Simulation summary

* a-As₂Se₃, reaction As-Se + HCl → As-Cl + H-Se of one molecule with one As-Se bond, at one 2.42 Å bond picked as typical, with the attacked As bonded to 3 Se, and the leaving Se to 2 As at an angle of 100° to the bond, in the product: r2SCAN+rVV10 (remark: a learned potential made the glass) Bader atomic charge Q of the attacked arsenic centre 0.74 e, net atomic charge of the leaving Se from Bader analysis -0.08 e, q_Bader(Cl of the molecule) -0.51 e, QTAIM charge of the transferred H atom 0.00 e